Simulation summary

[GGA-PBEsol] rhombohedral ScAl3O6 in R3, neutral vacant Al site (site 3 of 3), 40-site supercell: mean radial shift ⟨Δr⟩ of the defect's first neighbours (negative if inward) = 0.170 Å, maximum atomic displacement in the host lattice = 0.217 Å
[MACE-MPA-0 (machine-learned potential)] orthorhombic Rb2Al2As2O7 in Imm2: ΔH_f = -2.3 eV atom⁻¹
[GGA-PBEsol] MgFeF4, (100)-oriented film, approximately 10 Å in thickness, {110}-oriented in the parent tetragonal frame, chlorine in place of the outermost fluorine: calculated band gap = 0.0 eV
[r²SCAN] tetragonal KNaGa3 in I4/mmm (remark: doubtful: the cell and its end members may not have kept one structure): mixing enthalpy with respect to I4/mmm K2Ga3 and I4/mmm Na2Ga3 = 11.54 meV/atom
[LDA] Pb2SSe in R-3m, (11-20) surface, 4.2 Å film: EA = 3.3 eV
[revPBE] trigonal NiSi2 in P-3m1, (0001) surface plane, t_film = 15.9 Å (remark: doubtful: it includes the strain energy of another functional's geometry): specific surface energy = 1.2 J m⁻²
[LDA] trigonal Zn6S5Se in P3m1: calculated largest gap near E_F = 1.429 eV, calculated occupied-unoccupied gap = 1.429 eV
[PET-OMAD-S (machine-learned potential)] tetragonal Mg2Zn in I4/mmm: volume = 19 Å^3/atom
[GGA-PBEsol] TiSi2-type TiGe2, (010) surface plane, t_film = 10.7 Å: E_vac − E_F = 4.6 eV
[GGA-PBE] tetragonal LiAgS in I4/mmm: volume = 23 Å^3/atom
[GGA-PBEsol] MgZnO2 in Cm, neutral Mg vacancy (site 1 of 2), 36-atom cell, from the pure elements: E_f = 8.1 eV
[GGA-PBEsol] monoclinic YSc2InN4 in C2/m, (010) surface plane, t_film = 4.9 Å: specific surface energy = 2.6 J m⁻²
[PBE+D3(BJ)] tetragonal FeTe in P4/nmm, nanosheet, 4-layer: density of electronic states g(E) within roughly 0.2 eV on either side of the Fermi level = 0.603 states/eV per atom, spin polarization around the Fermi energy = 15.26 %, largest local magnetic moment (spin contribution) = 2.014 Bohr magnetons
[r²SCAN+D3(BJ)] MgZnI4 in P2/m, sheet, 2 layers: EA = 4.1 eV
[HSE06@PBE] tetragonal Li3PS4 in I-42m, (100) surface plane, t_film = 5.6 Å: ionization potential = 6.5 eV
[WC] Al5P2As3 in I-4m2: calculated minimum vertical band gap = 1.495 eV